Computed values

According to HSE06-D3(BJ)//r2SCAN+rVV10, the etch step (*Ge)(*Si)(*SiF)SiF + HF(g) → (*Si)(*SiF)SiF2 + *GeH (HF breaking the Si-Ge back bond; Ge in place of one of the site's Si neighbours) on Si(100)(2×1) with two F atoms per dimer (one on each Si) (1.18 nm² supercell) (remark: not checked against measurements) has a reactant adsorption energy (negative if bound) of -0.30 eV and an E_rxn (product minus isolated reactants) of -0.41 eV.